monoclinic B₂MnRh (100) surface (P2₁/c, No. 14), slab: large by RPBE → DFT-RPBE adsorption energy E_ads of O -0.34 eV
tetragonal Ga₃Nb (112) surface (I4/mmm, No. 139) by RPBE → DFT-RPBE adsorption energy E_ads of O -0.47 eV, DFT-RPBE CO adsorption energy -1.71 eV, RPBE adsorption energy of O relative to that of CO 1.24 eV
tetragonal Co₄Pt₅ (301) surface (I4/mmm, No. 139) by RPBE → DFT-RPBE adsorption energy E_ads of O 0.65 eV, DFT-RPBE CO adsorption energy -1.29 eV, RPBE adsorption energy of O relative to that of CO 1.94 eV
hexagonal TaC (tantalum(IV) carbide) (P6₃/mmc, No. 194), (10-10) surface, slab: large by RPBE → DFT-RPBE adsorption energy E_ads of O -1.36 eV
orthorhombic MnPd₂ (013) surface (Pnma, No. 62) by RPBE → DFT-RPBE adsorption energy E_ads of O 0.16 eV, DFT-RPBE CO adsorption energy -1.45 eV, RPBE adsorption energy of O relative to that of CO 1.62 eV
orthorhombic Al₂As₃In (010) surface (Pmn2₁, No. 31) by RPBE → DFT-RPBE adsorption energy E_ads of O 1.39 eV, DFT-RPBE adsorption energy E_ads of S 0.11 eV, DFT-RPBE ΔΔE_ads(O − S) 1.28 eV
Pt2Ag3 (R-3m), (0001) surface by RPBE → DFT-RPBE adsorption energy E_ads of O 2.30 eV, DFT-RPBE OOH adsorption energy 4.24 eV, RPBE adsorption energy of O relative to that of OOH -1.94 eV
orthorhombic B₂CoMn (111) surface (Amm2, No. 38), slab: large by RPBE → DFT-RPBE adsorption energy E_ads of O -0.43 eV
rhombohedral InLi₂Pt₂ (R-3m, No. 166) by RPBE (remark: +0.00 eV on another face) → DFT-RPBE adsorption energy E_ads of O 0.51 eV
merenskyite (palladium ditelluride), (0001) surface, slab: large by RPBE → DFT-RPBE adsorption energy E_ads of O 1.91 eV, DFT-RPBE OH adsorption energy 1.02 eV, RPBE adsorption energy of O relative to that of OH 0.89 eV
orthorhombic NaO₆Rh₃ (001) surface (Cmcm, No. 63) by RPBE (remark: relaxed again to a volume 9% larger than its try's) → DFT-RPBE adsorption energy E_ads of O 3.31 eV
cubic Al₃Zn (111) surface (Pm-3m, No. 221) by RPBE → DFT-RPBE adsorption energy E_ads of O -1.60 eV
Fe2Ga (P4/mmm), (113) surface by RPBE → DFT-RPBE adsorption energy E_ads of O -0.34 eV
hexagonal GaPtTi (0001) surface (P6₃/mmc, No. 194) by RPBE → DFT-RPBE adsorption energy E_ads of O -1.09 eV
orthorhombic AlGaTaZn (111) surface (Pmmm, No. 47) by RPBE → DFT-RPBE adsorption energy E_ads of O -0.98 eV, DFT-RPBE H₂O adsorption energy -0.25 eV, RPBE adsorption energy of O relative to that of H₂O -0.73 eV
MnTiN2 (P4/mmm), (001) surface, slab: large by RPBE → DFT-RPBE adsorption energy E_ads of O 1.39 eV, DFT-RPBE H₂O adsorption energy -0.10 eV, RPBE adsorption energy of O relative to that of H₂O 1.49 eV
monoclinic Fe₅Ni₄ (001) surface (C2/m, No. 12), slab: large by RPBE → DFT-RPBE adsorption energy E_ads of O 0.02 eV
hexagonal Pt₃Th (0001) surface (P6₃/mmc, No. 194) by RPBE → DFT-RPBE adsorption energy E_ads of O 0.37 eV, DFT-RPBE CO adsorption energy -1.07 eV, RPBE adsorption energy of O relative to that of CO 1.43 eV
orthorhombic Ba₂Hg₅In (001) surface (Pmmn, No. 59) by RPBE (remark: relaxed again to a volume 10% larger than its try's) → DFT-RPBE adsorption energy E_ads of O -0.22 eV, DFT-RPBE CO adsorption energy -0.31 eV, RPBE adsorption energy of O relative to that of CO 0.08 eV
marcasite-type ruthenium dinitride (101) surface by RPBE → DFT-RPBE adsorption energy E_ads of O 1.51 eV, DFT-RPBE CO adsorption energy -1.40 eV, RPBE adsorption energy of O relative to that of CO 2.90 eV
orthorhombic Ga₄In₂₀PdRh₁₁Te₄ (Amm2, No. 38) by RPBE → DFT-RPBE adsorption energy E_ads of O 0.54 eV, DFT-RPBE CO adsorption energy -1.36 eV, RPBE adsorption energy of O relative to that of CO 1.90 eV
monoclinic CoFeSi₂ (100) surface (P2₁, No. 4) by RPBE → DFT-RPBE adsorption energy E_ads of O -0.16 eV, DFT-RPBE CO adsorption energy -1.80 eV, RPBE adsorption energy of O relative to that of CO 1.64 eV
orthorhombic Ta₃W (Immm, No. 71) by RPBE → DFT-RPBE adsorption energy E_ads of O -2.19 eV
Pt8GaAlGe6 (Pm), (011) surface, slab: large by RPBE → DFT-RPBE adsorption energy E_ads of O 0.35 eV, DFT-RPBE CO adsorption energy -0.59 eV, RPBE adsorption energy of O relative to that of CO 0.94 eV